Computed values

zinc on the hafnium site near the interface of a-HfO₂ on a-In₃GaZn₂O₈, d = 0.9 Å from interface 2 into a-HfO₂, local coordination 8 × O; HSE (remark: one site in one model; a metastable level; this method missed its lab check); transition level above valence band of amorphous In3GaZn2O8 (-1/-2) 1.34 eV; transition level below conduction band of amorphous In3GaZn2O8 (-1/-2) 0.92 eV; transition level above valence band of amorphous HfO2 (-1/-2) 1.30 eV; transition level below conduction band of amorphous HfO2 (-1/-2) 4.26 eV